DFT results

| Compound | Symmetry | Case | Theory | Remark | Result |
|---|---|---|---|---|---|
| L12 Pt3Ag | - | under biaxial strain of +0.8% in the (001) plane | HSE06 | - | average v_F 5.482 10⁵ m/s; energy difference ΔE with respect to the unstrained lattice 0.935 meV per atom; average of the two in-plane principal stresses (tension taken as positive) 1.218 GPa |
| La2IrNi | R3m | - | HSE06+D3(BJ) | doubtful | average v_F 3.130 10⁵ m/s |
| Ba2PtGa | R3m, No. 160 | - | r2SCAN+rVV10 | doubtful | average v_F 2.444 10⁵ m/s |
| L12 PtCu3 | - | at 3 GPa | PBEsol | doubtful | average v_F 5.577 10⁵ m/s |